DFT results

Crystal; Symmetry; Functional; Result
K3AgTe4; Immm; r2SCAN+rVV10; "shortest Ag–Te distance 2.75 Å; shortest K–Te distance 3.47 Å"
Co3Pt12Cu; P4/mmm; r2SCAN; "shortest Co–Pt distance 2.72 Å; shortest Pt–Pt distance 2.73 Å; shortest Pt–Cu distance 2.74 Å"
monoclinic Cs3AsCl6; P21/c; r2SCAN+rVV10; "shortest As–Cl distance 2.50 Å; shortest Cs–Cl distance 3.28 Å"
trigonal Cs2GdYO4; P-3m1; r2SCAN; "shortest Y–O distance 2.34 Å; shortest Gd–O distance 2.36 Å; shortest Cs–O distance 3.07 Å"
RhRuO4; I41md; r2SCAN; "shortest Ru–O distance 1.94 Å; shortest Rh–O distance 1.96 Å"
monoclinic Y4CoIn; C2/c; r2SCAN; "shortest Y–Co distance 2.77 Å; shortest Y–In distance 3.20 Å"
Tl2AlCr2Se6; C2/m; r2SCAN; "shortest Cr–Se distance 2.53 Å; shortest Al–Se distance 2.54 Å; shortest Tl–Se distance 3.18 Å"
plumboselite (Pb3O2(SeO3)); -; r2SCAN+rVV10; "shortest Se–O distance 1.70 Å; shortest Pb–O distance 2.19 Å"
tetragonal Ba2Pt4Ge3Sb; P-4m2; r2SCAN; "shortest Pt–Ge distance 2.59 Å; shortest Pt–Sb distance 2.66 Å; shortest Ba–Pt distance 3.41 Å"
orthorhombic ZrSi2; Cmmm; r2SCAN; "shortest Si–Si distance 2.39 Å; shortest Zr–Si distance 2.71 Å"
RbAgVTe3; P21/m; r2SCAN+rVV10; "shortest V–Te distance 2.68 Å; shortest Ag–Te distance 2.72 Å; shortest Rb–Te distance 3.61 Å"
monoclinic CsBiBr4; P21/c; r2SCAN+rVV10; "shortest Bi–Br distance 2.70 Å; shortest Cs–Br distance 3.57 Å"
LaScAu; P4/nmm; r2SCAN; "shortest Sc–Au distance 2.78 Å; shortest La–Au distance 2.95 Å"
monoclinic C7H6FNO; P21/c; r2SCAN+rVV10; "shortest H–N distance 1.02 Å; shortest C–H distance 1.08 Å; shortest C–O distance 1.25 Å; shortest C–F distance 1.35 Å; shortest C–C distance 1.38 Å"
tetragonal Ti2Co2Ir2ZnIn; P-4m2; r2SCAN; "shortest Co–Zn distance 2.60 Å; shortest Ti–Co distance 2.60 Å; shortest Ti–Ir distance 2.61 Å; shortest Ir–In distance 2.68 Å"
monoclinic Sr2Mg3Ir2; C2/m; r2SCAN; "shortest Mg–Ir distance 2.69 Å; shortest Sr–Ir distance 3.11 Å"
LaSc2In3; P4/mmm; r2SCAN; "shortest Sc–In distance 3.08 Å; shortest La–In distance 3.42 Å"
monoclinic Sr2AuGe2; C2/m; r2SCAN; "shortest Ge–Ge distance 2.44 Å; shortest Au–Ge distance 2.62 Å; shortest Sr–Ge distance 3.22 Å"
Lu(OH)2Br; Pnma; r2SCAN+rVV10; "shortest O–H distance 0.97 Å; shortest Lu–O distance 2.27 Å; shortest H–Br distance 2.61 Å"
trigonal Ca3Cu2Sn2P4; P-3m1; r2SCAN+rVV10; "shortest Cu–P distance 2.30 Å; shortest Sn–P distance 2.69 Å; shortest Ca–P distance 2.92 Å"
BaSr2Ca9; P4/mmm; r2SCAN; "shortest Ca–Ca distance 4.03 Å; shortest Sr–Ca distance 4.03 Å; shortest Ba–Ca distance 4.05 Å"
Sr(N3)Cl; P21/m; r2SCAN; "shortest N–N distance 1.16 Å; shortest Sr–N distance 2.78 Å; shortest Sr–Cl distance 3.01 Å"
tetragonal SrMg2Ge; P4/nmm; r2SCAN; "shortest Mg–Ge distance 2.78 Å; shortest Sr–Ge distance 3.31 Å"
TaCoNiRu; Pmmm; r2SCAN; "shortest Co–Ru distance 2.62 Å; shortest Ta–Ni distance 2.62 Å"
CaTaPd6; P4/mmm; r2SCAN; "shortest Pd–Pd distance 2.73 Å; shortest Ta–Pd distance 2.73 Å; shortest Ca–Pd distance 2.83 Å"
rhombohedral Sr2Ni2Cu15; R-3m; r2SCAN; "shortest Ni–Ni distance 2.34 Å; shortest Cu–Cu distance 2.43 Å; shortest Sr–Ni distance 3.06 Å"
Ho7Rh3; P63mc; r2SCAN; shortest Ho–Rh distance 2.76 Å
orthorhombic LaYAu3; Cmcm; r2SCAN; "shortest Au–Au distance 2.75 Å; shortest Y–Au distance 2.99 Å; shortest La–Au distance 3.22 Å"
cubic Cd2Nb2O7; Fd-3m; r2SCAN; "shortest Nb–O distance 1.97 Å; shortest Cd–O distance 2.25 Å"
monoclinic Cs2KTl3F6; C2/m; r2SCAN; "shortest K–F distance 2.54 Å; shortest Tl–F distance 2.55 Å; shortest Cs–F distance 2.92 Å"
Ti5InGa2; I4/mcm; r2SCAN; "shortest Ti–Ga distance 2.63 Å; shortest Ti–In distance 2.85 Å"
triclinic C12H16F4O4; P-1; r2SCAN+rVV10; "shortest C–H distance 1.09 Å; shortest C–O distance 1.21 Å; shortest C–F distance 1.37 Å; shortest C–C distance 1.52 Å"